Calculated properties

* La2Pd2In (P4/mbm, #127), (201) facet: the study of adsorption in HSE06 (starting from r²SCAN's structures) DFT-HSE06 adsorption energy of atomic hydrogen -0.48 eV, DFT-HSE06 adsorption energy of atomic sulfur -2.174 eV, HSE06 adsorption energy of H relative to that of S 1.70 eV
* Pt8In (I4/mmm, #139), (301) facet: the study of adsorption in HSE06 (starting from r²SCAN's structures) DFT-HSE06 adsorption energy of atomic hydrogen -0.687 eV, HSE06 adsorption energy of CO -1.88 eV, HSE06-calculated ΔE_H* − ΔE_CO* 1.19 eV
* PrPaO4 (I4_1/amd, #141), (112) facet: the study of adsorption in HSE06 (starting from r²SCAN's structures) DFT-HSE06 adsorption energy of atomic hydrogen 0.43 eV
* Pd8Al2Sb (C2/m), (51-1) surface: the study of adsorption in HSE06 (starting from r²SCAN's structures) DFT-HSE06 adsorption energy of atomic hydrogen -0.45 eV, DFT-HSE06 adsorption energy of atomic sulfur -0.999 eV, HSE06 adsorption energy of H relative to that of S 0.55 eV
* Hf2ZrO (Cc, #9), (021) facet: the study of adsorption in HSE06 (starting from r²SCAN's structures) DFT-HSE06 adsorption energy of atomic hydrogen -1.45 eV
* ZrTi4N (C2/c, #15), (100) facet: the study of adsorption in HSE06 (starting from r²SCAN's structures) DFT-HSE06 adsorption energy of atomic hydrogen -1.354 eV
* BaAs2O6 (C2/c, #15), (021) facet: the study of adsorption in HSE06 (starting from r²SCAN's structures) DFT-HSE06 adsorption energy of atomic hydrogen -0.34 eV
* δ-TiN, (100) facet: the study of adsorption in HSE06 (starting from r²SCAN's structures) DFT-HSE06 adsorption energy of atomic hydrogen 0.13 eV, DFT-HSE06 adsorption energy of atomic nitrogen 1.14 eV, HSE06 adsorption energy of H relative to that of N -1.01 eV
* HfZr2 (Cmcm, #63), (131) facet: the study of adsorption in HSE06 (starting from r²SCAN's structures) DFT-HSE06 adsorption energy of atomic hydrogen -1.24 eV
* RbBaVS4 (P21/m), (001) surface: the study of adsorption in HSE06 (starting from r²SCAN+rVV10's structures) DFT-HSE06 adsorption energy of atomic hydrogen 0.22 eV
* TiNb3C3 (Pm-3m, #221), (100) facet: the study of adsorption in HSE06 (starting from r²SCAN's structures) DFT-HSE06 adsorption energy of atomic hydrogen -1.304 eV
* Cu2CdSiS4 (I-42m), (110) surface, slab: large: the study of adsorption in HSE06 (starting from r²SCAN's structures) (remark: at this coverage) DFT-HSE06 adsorption energy of atomic hydrogen 0.66 eV
* SmHf2N3 (P-3m1, #164), (10-12) facet: the study of adsorption in HSE06 (starting from r²SCAN's structures) DFT-HSE06 adsorption energy of atomic hydrogen -0.63 eV, DFT-HSE06 adsorption energy of atomic nitrogen 0.39 eV, HSE06 adsorption energy of H relative to that of N -1.02 eV
* chalcopyrite AgAlS2 (I-42d, #122), (110) facet: the study of adsorption in HSE06 (starting from r²SCAN's structures) DFT-HSE06 adsorption energy of atomic hydrogen 0.84 eV
* Zr2NbC2 (C2/m, #12), (010) facet: the study of adsorption in HSE06 (starting from r²SCAN's structures) DFT-HSE06 adsorption energy of atomic hydrogen -1.095 eV
* TiNb5C4 (C2/m, #12), (100) facet: the study of adsorption in HSE06 (starting from r²SCAN's structures) DFT-HSE06 adsorption energy of atomic hydrogen -1.205 eV
* BaNi3As2 (C2/m, #12), (001) facet: the study of adsorption in HSE06 (starting from r²SCAN's structures) DFT-HSE06 adsorption energy of atomic hydrogen -0.27 eV
* weberite Sr2Sb2O7, (100) facet: the study of adsorption in HSE06 (starting from r²SCAN's structures) DFT-HSE06 adsorption energy of atomic hydrogen -3.913 eV
* wolframite-type MnMoO4, (010) facet: the study of adsorption in HSE06 (starting from r²SCAN's structures) DFT-HSE06 adsorption energy of atomic hydrogen -0.21 eV
* Pr2Pt3 (Cmce), (010) surface: the study of adsorption in HSE06 (starting from r²SCAN's structures) DFT-HSE06 adsorption energy of atomic hydrogen -0.70 eV, HSE06 adsorption energy of CO -1.602 eV, HSE06-calculated ΔE_H* − ΔE_CO* 0.90 eV
* MgZr2Cu (P4mm, #99), (001) facet: the study of adsorption in HSE06 (starting from r²SCAN's structures) DFT-HSE06 adsorption energy of atomic hydrogen -0.48 eV, DFT-HSE06 adsorption energy of atomic sulfur -2.77 eV, HSE06 adsorption energy of H relative to that of S 2.29 eV
* Zr2Mo2C3 (C2/m, #12), (31-1) facet: the study of adsorption in HSE06 (starting from r²SCAN's structures) DFT-HSE06 adsorption energy of atomic hydrogen -1.00 eV, DFT-HSE06 adsorption energy of atomic chlorine -2.32 eV, HSE06 adsorption energy of H relative to that of Cl 1.32 eV
* YAu3Ga (Pnma, #62), (001) facet: the study of adsorption in HSE06 (starting from r²SCAN's structures) DFT-HSE06 adsorption energy of atomic hydrogen -0.14 eV, HSE06 adsorption energy of CO -0.60 eV, HSE06-calculated ΔE_H* − ΔE_CO* 0.46 eV
* ordered TiGe0.125Si0.875 (P-1, #2), (1-11) facet: the study of adsorption in HSE06 (starting from r²SCAN's structures) DFT-HSE06 adsorption energy of atomic hydrogen -0.263 eV